First-principles data

[r²SCAN] Cs4Sc5S10 (space group C2/m): share of S p in the states at the Fermi level = 94 %
[r²SCAN] KBaCu2S4 (space group Amm2): share of S p in the states at the Fermi level = 69 %